DFT results

crystal, case, theory, remark, result
MoO2Cl2 + Si → MoO2Cl + SiCl reaction with all species adsorbed on Mo(111), -, harmonic transition-state theory on RPBE//rev-vdW-DF2, a lower minimum than the products' lies just after the saddle, "log10(k_rev/s⁻¹) at 300 °C, per site at unit coverages 12.5"
elementary step C2H6* → C2H5* + H* on Si-terminated MoSi2(10-11) (hexagonal phase), -, harmonic transition-state theory on RPBE//rev-vdW-DF2, -, "log10(k_rev/s⁻¹) at 300 °C, per site at unit coverages -2.7; log10 of the reactive sticking coefficient at 300 °C -18.6"
reaction H2* → 2 H* on Ru(0001) precovered with 1.9 dmpd per nm², "1.59 nm² cell, dmpd: 2,4-dimethylpentadienyl", harmonic transition-state theory on rev-vdW-DF2, this method missed its lab check on clean surfaces' barriers, "log10(k_rev/s⁻¹) at 300 °C, per site at unit coverages 7.4; log10 of the reactive sticking coefficient at 300 °C, neglecting site blocking by the layer -0.2"
CHCHCCHC(a) → CHCCCHC(a) + H(a) step on the C49-TiSi2(021) slab terminated by Si (bulk cell with a < c < b), -, harmonic transition-state theory on RPBE//rev-vdW-DF2, the surface itself rearranges; the saddle has no imaginary mode on a rigid slab, "log10(k_rev/s⁻¹) at 300 °C, per site at unit coverages 3.3"